First-principles data

monoclinic HfO2 (P21/c), Ti on Hf's site next to interstitial H, charge +1, C1 symmetry, local vibrational mode: the 2nd highest of 2, a bend or wag of H across its bond to O by RPBE at r2SCAN's lattice -> vibrational frequency in the harmonic approximation 975 1/cm